Simulation summary

Task: estimate the r2SCAN result for the AlBN2(11-20) surface in R3m (film thickness 4.3 Å).
Answer: ionization energy 5.0 eV

Q: What does r2SCAN give for the MgCd4S5(100) surface in I-4m2 (film thickness 8.2 Å)?
A: The ionization energy is 6.3 eV.

Q: What does r2SCAN+D3(BJ) give for the Fr2TlAlF6(110) surface in Fm-3m (film thickness 12.9 Å)?
A: The ionization energy is 7.0 eV.

Q: What does TASK give for Br substituting for F (site 1 of 3) in a sheet of In3SeF7 (1 in 21) (remark: doubtful)?
A: The ionization energy is 8.0 eV.

Task: estimate the mBEEF result for the CoPTe(100) surface in Pca2_1 (film thickness 11.6 Å).
Answer: ionization energy 5.1 eV

Q: What does r2SCAN give for the CuCoS2(11-20) surface in R-3m (film thickness 14.9 Å)?
A: The ionization energy is 5.6 eV.

Q: What does PBEsol give for the Ca2B2SiO7(100) surface in P-42_1m (film thickness 10.6 Å)?
A: The ionization energy is 6.1 eV.

Task: estimate the PBEsol result for the (010) surface of Y2Se3 in C2/c (6.0 Å film).
Answer: ionization energy 5.2 eV

Task: estimate the r2SCAN+D3(BJ)-ATM result for the CaHgO2(11-20) surface in P6_3/mmc (film thickness 8.9 Å).
Answer: ionization energy 4.8 eV

Q: What does mTASK give for the BaCuAs(001) surface in P2_13 (film thickness 9.9 Å)?
A: The ionization energy is 2.3 eV.

Q: What does rVV10 give for an atomically thin sheet of CaGe2P2 in R-3m (1L)?
A: The ionization energy is 4.7 eV.

Q: What does PBEsol give for the Al5P3As2(100) surface in C2 (film thickness 13.2 Å)?
A: The ionization energy is 5.1 eV.

Task: estimate the HSE06 result for the Zn5S3Se2(100) surface in Imm2 (film thickness 3.9 Å).
Answer: ionization energy 6.6 eV

Q: What does AM05 give for the (100) surface of MgHg4Se5 in I-4m2 (8.7 Å film)?
A: The ionization energy is 5.4 eV.

Task: estimate the LDA result for an atomically thin sheet of GeSbTe3 in R-3 (layer count 2).
Answer: ionization energy 5.0 eV

Task: estimate the r2SCAN+rVV10 result for the (001) surface of TiTaO4 in P21/c (10.1 Å film).
Answer: ionization energy 4.4 eV

Task: estimate the r2SCAN+rVV10 result for an atomically thin sheet of LaPtI in P-3m1 (layer count 2).
Answer: ionization energy 5.3 eV

Q: What does rev-vdW-DF2 give for the neutral point defect Va_Te (site 5 of 5) in a sheet of Sb4STe5 (20 atoms per supercell) (remark: doubtful)?
A: The ionization energy is 4.8 eV.

Q: What does r2SCAN+D3(BJ) give for the Al2AsSb(010) surface in Pmc2_1 (film thickness 7.2 Å)?
A: The ionization energy is 5.0 eV.

Task: estimate the PBEsol result for the HfO2(101) surface in P4_2/nmc (film thickness 14.6 Å).
Answer: ionization energy 6.8 eV

Task: estimate the rev-vdW-DF2 result for a sheet of Nb2Sn3S6Se4 in Cm (2 layers) (remark: doubtful).
Answer: ionization energy 5.7 eV

Task: estimate the AM05 result for the MgCd3S2Se2(11-20) surface in R3m (film thickness 8.4 Å).
Answer: ionization energy 5.8 eV

Q: What does r2SCAN give for the KYO2(11-20) surface in P6_3/mmc (film thickness 5.1 Å)?
A: The ionization energy is 3.2 eV.

Task: estimate the LDA result for the rutile SnO2(101) surface in P4_2/mnm (film thickness 8.0 Å).
Answer: ionization energy 7.3 eV
Experimentally, SnO2 (P42/mnm) has an ionisation energy of 7.9 eV.

Task: estimate the r2SCAN result for the HfNH(110) surface in F-43m (film thickness 8.7 Å).
Answer: ionization energy 4.7 eV

Task: estimate the vdW-DF-C09 result for the RbLi2InCl6(11-20) surface in R-3 (film thickness 12.7 Å).
Answer: ionization energy 7.2 eV

Q: What does HISS give for the AcZnPO(100) surface in P4/nmm (film thickness 10.2 Å)?
A: The ionization energy is 4.3 eV.

Q: What does r2SCAN+rVV10 give for the CaV3O8(110) surface in C2/m (film thickness 9.3 Å)?
A: The ionization energy is 5.6 eV.

Q: What does PBEsol give for the CsKCd2Sb2(11-20) surface in P-3m1 (film thickness 7.2 Å)?
A: The ionization energy is 3.8 eV.

Task: estimate the HSE12 result for the Fr2PoCl4Br2(101) surface in I4/mmm (film thickness 12.4 Å).
Answer: ionization energy 7.1 eV

Q: What does HISS give for the (11-20) surface of BaCdOS in P63mc (8.3 Å film)?
A: The ionization energy is 5.6 eV.

Task: estimate the r2SCAN result for the (001) surface of KLiO in Cmce (9.6 Å film).
Answer: ionization energy 4.2 eV